wurtzite cadmium selenide, (10-10) surface plane, film thickness 3.7 Å by DFT (PBEsol) → E_vac − E_VBM 5.6 eV [measured: CdSe (P63mc): ionisation energy 6.65 eV]
NaCl-type lanthanum monotelluride, chlorine-on-tellurium substitution (Cl_Te), on 1 of 16 sublattice sites by AM05 (remark: doubtful: it includes the strain energy of another functional's geometry) → substitution energy E_sub 0.0 eV
Y2CoAgBi2 in R3m by DFT (PBEsol) → lattice constant a 4.643 Å, c lattice constant 22.69 Å
Mg2Ni3Ga in R-3m, #166, neutral gallium-on-nickel antisite (Ga_Ni), periodic cell with 24 atoms by vdW-DF-cx → DOS near E_F (about ±0.4 eV) 0.487 states/eV per atom
Pb6S5Se in P2/m, #10, (110) surface plane, film thickness 7.4 Å by DFT (PBE) → computed E_gap 1.0 eV
6H-zinc sulphide, (10-10) surface plane, film thickness 10.9 Å by DFT-LDA → E_vac − E_VBM 5.1 eV [measured: ZnS (phase not stated): ionisation energy 7.5 eV]
Heusler FeCo2Si, (110) surface plane, film thickness 5.9 Å by DFT (PBEsol) → electron work function 4.9 eV
Nb2W2MoS10, selenium-on-sulfur substitution (Se_S) (site 4 of 5) in a sheet, on 1 of 20 sublattice sites by HSE06 hybrid DFT → computed largest gap near E_F 1.302 eV, computed electronic gap between occupied and empty levels 0.000 eV
Ru2Ir, (0001) film, thickness ≈ 13 Å, indexed as {111} in the underlying cubic cell, Fe substituted for the outermost Ru by PW91 → DOS near E_F (about ±0.2 eV) 1.215 states/eV per atom, degree of spin polarisation around E_F -29.66 %, largest on-site spin moment 2.662 μ_B
AlInB2N4 in Cm, #8 by PET-MAD-S 1.6 (machine-learned potential) → enthalpy of formation -0.7 eV/atom
Li3Ga2 in R-3m, (0001) surface, 9.2 Å film by DFT (PBEsol) → electron work function 4.3 eV
silver, (0001) film, ≈7 Å thick, Ag → Cu substitution at the outermost Ag sites by DFT (PBE) (remark: doubtful) → DOS near E_F (about ±0.2 eV) 0.342 states/eV per atom